We ran r2SCAN ΔSCF on r2SCAN+rVV10 geometries on an F atom (bonded to H; accepting an H bond from O) of intact adsorbed HF on amorphous HfO₂ with 6.7 OH groups/nm² (coverage = 0.84/nm2) (remark: not checked against measurements; one small patch, and a learned potential made the glass; partly dissociated, with a bond stretched by over 18%; at best metastable, as a reacted form is lower) and found that its F 1s binding energy shift relative to F bonded to H in gas-phase HF is -5.05 eV, its F 1s initial-state shift vs. H-bound F in HF(g) is -2.22 eV and its F 1s BE shift due to final-state effects, referenced to F bound to H in HF vapor is -2.83 eV.